DFT results

We ran DFT-r2SCAN on CsGa3 (I-4m2) (remark: without LO-TO splitting) and found that its ω_max(Γ) is 248 cm-1.